hexagonal AgScGe (P-62m), r2SCAN-optimized geometry | hybrid DFT (HSE06) | ballistic conductance per area (across the (0001) plane) 0.111 ×10¹⁵ S/m² | ballistic conductance per area (across the (10-10) plane) 0.0446 ×10¹⁵ S/m² | ballistic conductance per area (across the (11-20) plane) 0.0436 ×10¹⁵ S/m² | ballistic conductance per area (across the (10-11) plane) 0.0967 ×10¹⁵ S/m²
NbNiP2 (Pnma), r2SCAN structure, axes b < a < c | hybrid DFT (HSE06) | ballistic conductance per area (across the (111) plane) 0.285 ×10¹⁵ S/m²
orthorhombic Ti3B4 (Immm) | hybrid DFT (HSE06) (remark: not checked against measurements) | ballistic conductance per area (across the (111) plane) 0.586 ×10¹⁵ S/m² | ballistic conductance per area (mean over all planes) 0.507 ×10¹⁵ S/m²
HgTl (Pm-3m), r2SCAN structure | DFT (r2SCAN) | ballistic conductance per area (across the (001) plane) 0.807 ×10¹⁵ S/m² | ballistic conductance per area (across the (110) plane) 0.843 ×10¹⁵ S/m² | ballistic conductance per area (across the (111) plane) 0.843 ×10¹⁵ S/m²
breithauptite (NiSb) | LAK (remark: not checked against measurements) | ballistic conductance per area (across the (0001) plane) 0.764 ×10¹⁵ S/m² | ballistic conductance per area (across the (10-10) plane) 0.724 ×10¹⁵ S/m² | ballistic conductance per area (across the (11-20) plane) 0.726 ×10¹⁵ S/m² | ballistic conductance per area (across the (10-11) plane) 0.703 ×10¹⁵ S/m² | ballistic conductance per area (mean over all planes) 0.711 ×10¹⁵ S/m²
tetragonal PdZr2H2 (I4/mmm), r2SCAN-optimized geometry | DFT (PBEsol) | ballistic conductance per area (across the (001) plane) 0.752 ×10¹⁵ S/m² | ballistic conductance per area (across the (100) plane) 0.781 ×10¹⁵ S/m² | ballistic conductance per area (across the (110) plane) 0.802 ×10¹⁵ S/m² | ballistic conductance per area (across the (101) plane) 0.792 ×10¹⁵ S/m² | ballistic conductance per area (across the (111) plane) 0.812 ×10¹⁵ S/m²
fcc Pb | RPBE (remark: not checked against measurements; the lattice has imaginary phonons at 295 K in one or more functionals) | ballistic conductance per area (across the (001) plane) 0.897 ×10¹⁵ S/m² | ballistic conductance per area (across the (110) plane) 0.813 ×10¹⁵ S/m² | ballistic conductance per area (across the (111) plane) 0.857 ×10¹⁵ S/m² | ballistic conductance per area (mean over all planes) 0.856 ×10¹⁵ S/m²
orthorhombic MoHfGe (Pnma), relaxed using the r2SCAN functional, b the shortest axis and c the longest | LAK | ballistic conductance per area (across the (001) plane) 0.333 ×10¹⁵ S/m² | ballistic conductance per area (across the (100) plane) 0.319 ×10¹⁵ S/m² | ballistic conductance per area (across the (010) plane) 0.275 ×10¹⁵ S/m² | ballistic conductance per area (across the (110) plane) 0.290 ×10¹⁵ S/m² | ballistic conductance per area (across the (101) plane) 0.318 ×10¹⁵ S/m² | ballistic conductance per area (across the (011) plane) 0.282 ×10¹⁵ S/m²